{"compound": "CoNiVSi3", "space_group": "I212121", "method": "DFT (r2SCAN)", "largest normal-mode wavenumber at the simulation cell's Brillouin-zone center [cm⁻¹]": 427.2, "mixing energy relative to Co₂VSi₃ and Ni₂VSi₃ in the P4̄m2 structure [meV per atom]": -52.35}
{"compound": "Y₂Ir₂Ag", "space_group": "Immm", "method": "hybrid DFT (HSE06)", "DOS within ~0.2 eV of E_F [states/eV per atom]": 0.413}